Calculations on monoclinic ordered Mg0.5Zn0.125Cd0.375Te (C2) with r2SCAN yield a mean electron effective mass of 0.16 electron masses.